Calculated properties

| Compound | Space group | Method | Volume [Å³/atom] |
|---|---|---|---|
| Rb2SnClI5 | #107 | DFT-PBE | 45.4 |
| ordered Bi2S0.5Se1.5Te | #12 | PET-MAD-S 1.6+D3(BJ) (machine-learned potential) | 30.2 |
| ordered Cd0.5Hg0.5I2 | #115 | DFT (LDA) | 35.4 |
| MnSnH3 | Cmcm | DFT (LDA) | 8.9 |